First-principles data

Compound, System, Functional, Remark, "EB(Ir 4f7/2) (EF = 0, calibrated to one experimental line) [eV]", Ir 4f7/2 core-level shift with respect to the substrate line [eV], Initial-state part of BE(Ir 4f7/2) − BE(substrate Ir 4f7/2) [eV], Ir 4f7/2 core-level shift from the substrate line (final-state part only) [eV]
"Ir(111), with a quarter layer of O in fcc hollows (2×2)", "surface Ir atom (bonded to H and 9 Ir; 1.2 Å below the adsorbate-free surface's top heavy atom; one of 3 alike) beside intact adsorbed AlEt3, coverage 0.98 per nm²", r²SCAN ΔSCF on r²SCAN+rVV10 geometries, "its lab check passed, but had no case like this; at best metastable, as a reacted form is lower", 60.25, -0.56, -0.56, 0.00